{"compound": "free-standing (-201) nanosheet of β-Ga₂O₃ (C2/m) containing 6 layers of cations", "system": "2×1 slab supercell, top and bottom each binding 2 H₂O per 45 Å² cell, (hkl) in the 12.2 × 3.0 × 5.8 Å setting", "method": "r2SCAN+rVV10", "remark": "this method missed its lab check", "γ_surf (mean of both faces, relative to the crystal and free H2O at 0 K) [J/m²]": 0.13, "average adsorption energy E_ads per H₂O molecule, referenced to the clean slab (negative if favourable) [eV]": -1.628}
{"compound": "Al₃Ti", "space_group": "I4/mmm, No. 139", "system": "(101)-oriented surface, outer planes as cut: Al/Al/Al/Ti at depths of 0.0/0.9/1.8/2.6 Å, axes: 3.8 × 3.8 × 8.6 Å", "method": "RPBE//rev-vdW-DF2", "remark": "not checked against measurements", "γ_surf (at mid-range chemical potentials) [J/m²]": 1.60}
{"compound": "Rh", "space_group": "Fm-3m, No. 225", "system": "(331)-oriented surface, unreconstructed (111) vicinal", "method": "LDA on rescaled PBEsol geometries", "remark": "not checked against measurements", "γ_surf [J/m²]": 3.02}
{"compound": "free-standing (100) slab of nonpolar orthorhombic (Pbcn) HfO₂ with 5 cation layers", "system": "pristine surface, indexed using lattice parameters 4.9, 5.7 and 5.2 Å", "method": "LDA on r2SCAN+rVV10 geometries", "remark": "not checked against measurements", "γ_surf (mean of both faces) [J/m²]": 2.13, "energy with respect to the bulk monoclinic (P21/c) phase [meV per cation]": 973.1, "energy of the parent bulk crystal relative to the bulk monoclinic (P21/c) phase [meV per cation]": 184.9, "unsigned vacuum potential jump ΔV_vac between opposite faces [eV]": 0.00}
{"compound": "polar o-phase (Pca21) ZrO₂ (111) film with 5 layers of metal ions and vacuum on both sides", "system": "polar along c, 1 N_O (positive face) and 1 F_O (negative face) per 46 Å² surface cell", "method": "r2SCAN on r2SCAN+rVV10 geometries", "remark": "not checked against measurements", "γ_surf (mean of both faces, relative to the crystal and free HF and NH3 and H2O at 0 K) [J/m²]": 1.36, "energy relative to the bulk monoclinic (P21/c) phase and free HF and NH3 and H2O at 0 K [meV per cation]": 439.6, "energy of the parent bulk crystal relative to the bulk monoclinic (P21/c) phase [meV per cation]": 50.0, "energy change from the bare film (per pair of charges put on the faces, taking up HF and NH3 and giving off H2O, negative if favorable) [eV]": 0.090, "vacuum-level shift on going from the negatively to the positively polarised face [eV]": -0.32}
{"compound": "polar o-phase (Pca21) Hf₀.₅Zr₀.₅O₂ (010) film with 8 layers of metal ions and vacuum on both sides", "system": "spontaneous polarization along c, Hf/Zr/Hf/Zr plane sequence, bare slab", "method": "LDA on r2SCAN+rVV10 geometries", "remark": "not checked against measurements", "γ_surf (mean of both faces) [J/m²]": 2.02, "energy with respect to the bulk monoclinic (P21/c) phase [meV per cation]": 462.6, "energy of the parent bulk crystal relative to the bulk monoclinic (P21/c) phase [meV per cation]": 43.3, "unsigned vacuum potential jump ΔV_vac between opposite faces [eV]": 0.00}
{"compound": "free-standing (001)-oriented anatase TiO₂ film (I41/amd, 6 cation layers thick)", "system": "under -2% biaxial strain, clean surfaces", "method": "one-shot HSE06 on r2SCAN+rVV10 orbitals and geometries", "remark": "not checked against measurements", "γ_surf (mean of both faces, relative to the equally strained crystal) [J/m²]": 1.01}
{"compound": "free-standing wurtzite (P6_3mc) ZnO(0001) slab with 3 cation layers", "system": "2×2 cell, with 1 × (O²⁻ added on the positive face and O²⁻ taken off on the negative face) per 36 Å² cell", "method": "one-shot HSE06 on r2SCAN+rVV10 orbitals and geometries", "remark": "not checked against measurements", "γ_surf (mean of both faces) [J/m²]": 1.48, "energy relative to bulk wurtzite (P63mc) [meV per cation]": 556.9}
{"compound": "CoSi₂", "system": "(111)-oriented surface, fluorite structure, unreconstructed, terminated by a complete Si-Co-Si trilayer", "method": "PBEsol", "remark": "not checked against measurements", "γ_surf [J/m²]": 1.75}
{"compound": "a free-standing (01-12) film of 10 cation layers cut from α (corundum, R-3c) Al2O3", "system": "indexed on a 4.8 × 4.8 × 13.0 Å cell, bare", "method": "r2SCAN on r2SCAN+rVV10 geometries", "remark": "not checked against measurements", "γ_surf (mean of both faces) [J/m²]": 1.95, "energy relative to the bulk α (corundum, R-3c) phase [meV per cation]": 296.4, "unsigned vacuum potential jump ΔV_vac between opposite faces [eV]": 0.00}
{"compound": "Ir", "space_group": "Fm-3m, No. 225", "system": "(557)-oriented surface, unreconstructed (111) vicinal", "method": "RPBE on rescaled PBEsol geometries", "remark": "not checked against measurements", "γ_surf [J/m²]": 2.29}
{"compound": "HfSi", "space_group": "Pnma", "system": "(210) surface, outer planes as cut: Hf2/Si2/Si2/Hf2 at depths of 0.0/0.2/1.9/2.0 Å, axes: 6.9 × 3.8 × 5.2 Å", "method": "rev-vdW-DF2", "remark": "not checked against measurements", "γ_surf [J/m²]": 2.70}
{"compound": "Ni₂Si", "space_group": "Pnma, No. 62", "system": "(111)-oriented surface, outer planes as cut: Ni/Ni/Si/Si at depths of 0.0/0.2/0.7/0.9 Å, axes: 5.0 × 3.7 × 7.0 Å", "method": "rev-vdW-DF2", "remark": "not checked against measurements", "γ_surf (at mid-range chemical potentials) [J/m²]": 2.16, "γ_surf (Si-poor limit) [J/m²]": 2.23, "γ_surf (Si-rich limit) [J/m²]": 2.09}